First-principles data

[LDA] Hf4GaAsN2 in P-6m2: density of states within about 0.2 eV of the Fermi energy = 0.314 states/eV per atom
[mBEEF] MnB4 in Pnnm, (010) surface, 8.0 Å film: density of states within about 0.2 eV of the Fermi energy = 0.240 states/eV per atom, spin polarization near EF = -23.95 %, largest local magnetic moment (spin contribution) = 1.774 Bohr magnetons
[LDA] TiMo2Ga2(100) surface in #127, 16.7 Å film: density of states within about 0.2 eV of the Fermi energy = 0.673 states/eV per atom
[HISS] CoCu6Al(11-20) surface in #166, 6.0 Å film: density of states within about 0.2 eV of the Fermi energy = 0.253 states/eV per atom, spin polarization near EF = -8.09 %, largest local magnetic moment (spin contribution) = 1.945 Bohr magnetons
[PBEsol] YWC2(110) surface in #62, 5.8 Å film: density of states within about 0.2 eV of the Fermi energy = 0.382 states/eV per atom
[PBEsol] Fe6PtNi2(100) surface in #12, 10.5 Å film: density of states within about 0.2 eV of the Fermi energy = 0.898 states/eV per atom, spin polarization near EF = -53.98 %, largest local magnetic moment (spin contribution) = 3.046 Bohr magnetons
[MVS] ZrTiPd in #123: density of states within about 0.2 eV of the Fermi energy = 0.704 states/eV per atom
[mBEEF] Ta5Nb2Ni6(10-11) surface in #166, 12.5 Å film: density of states within about 0.2 eV of the Fermi energy = 1.054 states/eV per atom
[r²SCAN] Y2Pt4InAl in #164: density of states within about 0.2 eV of the Fermi energy = 0.506 states/eV per atom
[PBEsol] MnP-type zirconium monotelluride(110) surface, 5.0 Å film: density of states within about 0.2 eV of the Fermi energy = 1.104 states/eV per atom
[BEEF-vdW] TiNbGe in P-62m, (10-10) surface, 17.8 Å film: density of states within about 0.2 eV of the Fermi energy = 0.692 states/eV per atom
[r²SCAN] Ba6Pt2Au(10-10) surface in #162, 6.8 Å film: density of states within about 0.2 eV of the Fermi energy = 0.772 states/eV per atom
[PBEsol] YCo4Sn2Ge4(001) surface in #121, 12.5 Å film (remark: doubtful: the average over energy may be far from the value at the Fermi level itself, and can even change the other way): density of states within about 0.2 eV of the Fermi energy = 0.656 states/eV per atom
[PBEsol] SrCa2In2Ge(010) surface in #63, 17.5 Å film: density of states within about 0.2 eV of the Fermi energy = 0.447 states/eV per atom
[LDA] ScGeTe4 in #36, two-dimensional crystal, 2 layers: density of states within about 0.2 eV of the Fermi energy = 0.407 states/eV per atom
[MS-PBEl] NbSn in Cmcm, (001) surface, 11.1 Å film: density of states within about 0.2 eV of the Fermi energy = 0.535 states/eV per atom